Calculated properties

gaseous Fe(CO)4(NMe3), name: tetracarbonyl(trimethylamine)iron / G0W0@ωB97X-D3(BJ)//ωB97X-D3(BJ) (remark: not checked against measurements) / ionization energy of occupied level 7, counted from the highest, degenerate levels grouped: 14.2 eV / ionization energy of occupied level 8, counted from the highest, degenerate levels grouped: 14.7 eV / ionization energy of occupied level 9, counted from the highest, degenerate levels grouped: 15.1 eV / ionization energy of occupied level 10, counted from the highest, degenerate levels grouped: 15.7 eV / ionization energy of occupied level 11, counted from the highest, degenerate levels grouped: 16.1 eV / ionization energy of occupied level 12, counted from the highest, degenerate levels grouped: 16.9 eV
gaseous AlEtCl, name: chloro(ethyl)aluminium / G0W0@ωB97X-D3(BJ)//ωB97X-D3(BJ) (remark: not checked against measurements) / ionization energy of occupied level 7, counted from the highest, degenerate levels grouped: 13.6 eV / ionization energy of occupied level 8, counted from the highest, degenerate levels grouped: 14.0 eV / ionization energy of occupied level 9, counted from the highest, degenerate levels grouped: 15.1 eV / ionization energy of occupied level 10, counted from the highest, degenerate levels grouped: 15.5 eV / ionization energy of occupied level 11, counted from the highest, degenerate levels grouped: 20.4 eV / ionization energy of occupied level 12, counted from the highest, degenerate levels grouped: 24.1 eV
gaseous c-C4H8, name: cyclobutane / G0W0@ωB97X-D3(BJ)//ωB97X-D3(BJ) / ionization energy of occupied level 7, counted from the highest, degenerate levels grouped: 18.6 eV
gaseous RhCp(CO)(thf), name: carbonyl(cyclopentadienyl)(tetrahydrofuran)rhodium / G0W0@ωB97X-D3(BJ)//ωB97X-D3(BJ) (remark: not checked against measurements) / ionization energy of occupied level 7, counted from the highest, degenerate levels grouped: 11.2 eV / ionization energy of occupied level 8, counted from the highest, degenerate levels grouped: 12.5 eV / ionization energy of occupied level 9, counted from the highest, degenerate levels grouped: 12.7 eV / ionization energy of occupied level 10, counted from the highest, degenerate levels grouped: 13.1 eV / ionization energy of occupied level 11, counted from the highest, degenerate levels grouped: 13.2 eV / ionization energy of occupied level 12, counted from the highest, degenerate levels grouped: 13.6 eV
gaseous ZrCl(NH2)3, name: triamidochlorozirconium / G0W0@ωB97X-D3(BJ)//ωB97X-D3(BJ) (remark: not checked against measurements) / ionization energy of occupied level 7, counted from the highest, degenerate levels grouped: 23.5 eV / ionization energy of occupied level 8, counted from the highest, degenerate levels grouped: 25.8 eV / ionization energy of occupied level 9, counted from the highest, degenerate levels grouped: 37.0 eV
gaseous ReO, name: rhenium monoxide / G0W0@ωB97X-D3(BJ)//ωB97X-D3(BJ) (remark: not checked against measurements; a ground state's spin is unsure; lacks the spin-orbit correction) / ionization energy of occupied level 7, counted from the highest, degenerate levels grouped: 14.0 eV / ionization energy of occupied level 8, counted from the highest, degenerate levels grouped: 14.3 eV / ionization energy of occupied level 9, counted from the highest, degenerate levels grouped: 14.3 eV / ionization energy of occupied level 10, counted from the highest, degenerate levels grouped: 28.8 eV
gaseous V(vinyl)Cl3, name: trichloro(vinyl)vanadium / G0W0@ωB97X-D3(BJ)//ωB97X-D3(BJ) (remark: not checked against measurements) / ionization energy of occupied level 7, counted from the highest, degenerate levels grouped: 12.5 eV / ionization energy of occupied level 8, counted from the highest, degenerate levels grouped: 12.8 eV / ionization energy of occupied level 9, counted from the highest, degenerate levels grouped: 13.1 eV / ionization energy of occupied level 10, counted from the highest, degenerate levels grouped: 13.2 eV / ionization energy of occupied level 11, counted from the highest, degenerate levels grouped: 13.7 eV / ionization energy of occupied level 12, counted from the highest, degenerate levels grouped: 13.7 eV
gaseous GeMe3(NHtBu), name: (tert-butylamino)trimethylgermane / G0W0@ωB97X-D3(BJ)//ωB97X-D3(BJ) / ionization energy of occupied level 7, counted from the highest, degenerate levels grouped: 13.7 eV / ionization energy of occupied level 8, counted from the highest, degenerate levels grouped: 13.9 eV / ionization energy of occupied level 9, counted from the highest, degenerate levels grouped: 14.3 eV / ionization energy of occupied level 10, counted from the highest, degenerate levels grouped: 15.1 eV / ionization energy of occupied level 11, counted from the highest, degenerate levels grouped: 15.9 eV / ionization energy of occupied level 12, counted from the highest, degenerate levels grouped: 16.5 eV